DFT results

LDA gives a 2D form of FeMnCl4 in C2/m (thickness 1 layer) a vacuum work function of 5.56 eV.
PBE gives the (010) face of beta-AuSe (film thickness 3.7 Å) a vacuum work function of 3.66 eV.
r2SCAN gives As substituting for Te (6-fold site) in a sheet of Sb2SeTe2 (As doping level: 25%) (remark: doubtful) a vacuum work function of 5.45 eV.
r2SCAN predicts that the (100) surface of Ta2AsP in Imm2 (5.0 Å film) has a vacuum work function of 4.77 eV.
HSEsol gives the (110) surface of CsCl-type IrGa in Pm-3m (6.5 Å film) a vacuum work function of 5.40 eV.
PBEsol gives the (010) surface of Ir2Se3 in Pbcn (9.5 Å film) a vacuum work function of 5.08 eV.
PBEsol gives the (11-20) surface of Pb2SSe in R-3m (6.4 Å film) a vacuum work function of 4.27 eV.
PBEsol predicts that the (010) face of FeCo in Cmme (film thickness 7.9 Å) has a vacuum work function of 4.99 eV.
PBEsol+SOC gives the (100) face of PtIrGe2 in Pmn2_1 (film thickness 3.7 Å) a vacuum work function of 4.75 eV.
LDA predicts that P substituting for Ge in a sheet of Al2GeI2 (1 out of 7) has a vacuum work function of 4.73 eV.
In experiments on NiSi2 (Fm-3m), the work function is 5.03 eV. PBE predicts that the (110) face of fluorite-type NiSi2 (film thickness 17.3 Å) has a vacuum work function of 4.65 eV.
As measured, NbN (phase not stated) has a work function of 3.92 eV. vdW-DF-cx gives the (11-20) face of anti-NiAs-type NbN (film thickness 7.5 Å) a vacuum work function of 3.72 eV.
LDA gives a 2D form of ZrTe5 in Cmcm (2-layer stack) a vacuum work function of 4.64 eV.
r2SCAN+D3(BJ) predicts that the (110) face of beta-AlLi in Fd-3m (film thickness 9.0 Å) has a vacuum work function of 4.14 eV.
r2SCAN predicts that the (010) face of NiCoGeSi in Pmn2_1 (film thickness 10.5 Å) has a vacuum work function of 4.75 eV.
RPBE predicts that the (100) face of monoclinic WP2 (film thickness 14.8 Å) has a vacuum work function of 4.54 eV.
r2SCAN predicts that the (10-10) surface of PtSb2 in P-3m1 (3.5 Å film) has a vacuum work function of 4.91 eV.
LDA gives the (100) face of MoW2Si6 in C2/m (film thickness 15.6 Å) a vacuum work function of 4.63 eV.
r2SCAN gives a thin (001)-oriented layer of Co2MoB4 (~12 Å thick) a vacuum work function of 5.06 eV.
WC gives the (110) face of PtLaGe in I4_1md (film thickness 7.6 Å) a vacuum work function of 3.59 eV.
PBEsol gives a thin (100)-oriented layer of TiHfGeSi3 (film thickness ~9 Å, plane indexed on the ordered lattice) a vacuum work function of 4.11 eV.
PBE gives the (110) surface of PtNiSi2 in P4mm (9.2 Å film) a vacuum work function of 4.75 eV.
r2SCAN predicts that the (010) face of Cu2Ni in Immm (film thickness 8.8 Å) has a vacuum work function of 4.77 eV.
revPBE+D3(BJ) predicts that the (111) face of Bi3Sr in Pm-3m (film thickness 8.6 Å) has a vacuum work function of 3.46 eV.
vdW-DF-C09 predicts that the (110) face of B1 YN (film thickness 5.2 Å) has a vacuum work function of 2.46 eV.
PBE gives the (100) face of CoRu3 in Imm2 (film thickness 5.3 Å) a vacuum work function of 4.21 eV.
When Ti2O3 (R-3c) is measured, the work function is 3.9 eV (single crystal, (10-12) face, UHV cleaved). PBE gives the (0001) face of Ti2O3 in R-3c (film thickness 11.5 Å) a vacuum work function of 2.95 eV.
Measurements on TiSi2 (Fddd) find a work function of 3.95 eV. r2SCAN predicts that the (100) surface of C49 TiSi2 in Cmcm (7.1 Å film) has a vacuum work function of 4.34 eV.
PW91 predicts that the (11-20) face of NbTiN2 in P-6m2 (film thickness 5.9 Å) has a vacuum work function of 3.38 eV.
PBEsol predicts that a thin (010)-oriented layer of In2Pd (t_film ≈ 7 Å, surface ∥ parent {100}_tet, Sn replacing the outermost In) has a vacuum work function of 4.30 eV.
PBE+D3(BJ) gives a 2D form of ordered AlSb0.5As0.5 in P4mm (3-layer stack) (remark: doubtful) a vacuum work function of 4.28 eV.
PBE gives the (10-10) face of TiHf2C3 in P-3m1 (film thickness 5.6 Å) a vacuum work function of 3.75 eV.